Simulation summary

When Pb2BiNbO6 in C2/m is calculated with MACE-MPA-0 (machine-learned potential), the bulk modulus is 116 GPa.
When CdGa7 in Fm-3m is calculated with DFT-PBEsol, the bulk modulus is 61 GPa.
We ran PET-MAD-S 1.6+D3(BJ) (machine-learned potential) on CdCs4Ge2Mg in C2/m and found that its bulk modulus is 13 GPa.
When AsAu5Ti in P4/mmm is calculated with PET-OMat-S (machine-learned potential), the bulk modulus is 107 GPa.
When Co4MoPt in F-43m is calculated with MACE-MPA-0 (machine-learned potential), the bulk modulus is 219 GPa.
We ran SG4 on InPo2Sc in P-3m1 and found that its bulk modulus is 36 GPa.
We ran DFT-PBEsol on TaU2 in P6/mmm and found that its bulk modulus is 171 GPa.
When AgCu7 in Fm-3m is calculated with DFT-PBEsol, the bulk modulus is 157 GPa.